Simulation summary

Ca1 Cl2 O8 (space group Fddd, #70); r2SCAN+rVV10; net magnetic moment μ 0.00 Bohr magnetons per atom